First-principles data

When Bi₂Pt₃Se₂ (I2₁3) (structure optimized with r2SCAN) is calculated with r2SCAN + spin-orbit coupling, the vF (Fermi-surface average) is 5.51 ×10⁵ m/s.

When the etch step *MoF4 + *F → MoF5(g) (the Mo is an adatom, and takes F from the terrace) on Mo(110) with 0.9 F/nm² on the terrace (lateral cell area of 1.12 nm²) is calculated with r2SCAN+rVV10, the atomic charge of the reacting F atom at the transition state from Bader analysis is -0.72 e.

We ran B2GP-PLYP-D3(BJ)//ωB97X-D3(BJ) on the loss of one In atom from In(PH₃) to give PH₃ in the gas phase (remark: not checked against measurements) and found that its ΔE_diss(0 K) is 0.14 eV.

We ran r2SCAN on HSE06 geometries on the divacancy (V_Ge–V_Ge) in Ge-I (at the measured lattice, charge -1, spin 1/2, about Cs symmetry, nucleus: Ge with 4 Ge at 2.45 to 2.54 Å, 3.97 Å from the atom with the most spin, mean of 2 alike) (remark: this charge is never the stable one; may be spin-contaminated) and found that its Voronoi spin population of the atom is 0.031 electrons.

When the aqueous-phase attack of the HF₂⁻ ion that cleaves the Si–N bond of Si(NHSiH₃)(NH₂)₂-NHSiH₃ (a cluster representing silicon nitride) (3 additional explicit water molecules, 1 M etchant, associative mechanism) is calculated with ωB97M-V/C-PCM//B3LYP-D4 (remark: this method missed its lab check; probably overstates the barrier, as another protonated group would leave first; ωB97M-V's Si-N barriers are far below those from measured etch rates), the overall free-energy barrier ΔG‡ (25 °C, largest climb from the reactants or any earlier minimum) is 62.6 kJ mol⁻¹ and the log10 of the reaction rate per bond in 1/s from the Eyring equation at 25 °C with 1 M etchant is 1.8.

We ran RPBE//rev-vdW-DF2 on the reaction TiCpCl3* + AlH2* → TiCpCl2* + AlH2Cl* on Al-terminated γ-TiAl(110) (remark: this method puts whole depositions too far uphill; may include the slab's own magnetism; a bond is so stretched that an adsorbate may be little more than its pieces) and found that its reaction energy with each species adsorbed separately is -0.81 eV.

We ran rev-vdW-DF2 on SiCl₃F(ads) → SiCl₂F(ads) + Cl(ads) on Si-terminated CoSi₂(111) and found that its transition-state Si–Cl bond length for the bond being broken is 2.23 angstrom, its imaginary frequency of the transition state (magnitude, rigid slab) is 115 cm⁻¹, its net atomic Bader charges summed over the adsorbate in the transition state is -0.22 e and its zero-point energy correction to the forward activation energy is -0.03 eV.

We ran rev-vdW-DF2 on the band of the bend of SiH bonded to three Si (2 modes per cell) at the reacting site before the step SbH3(g) → SbH2* + H* (at two bonded surface atoms (bare Si and bare Si)) on otherwise H-covered Si(110) (1.3 nm² cell) (remark: not checked against measurements) and found that its IR band intensity per simulation cell (electric field along the surface normal) is 0.8 km/mol.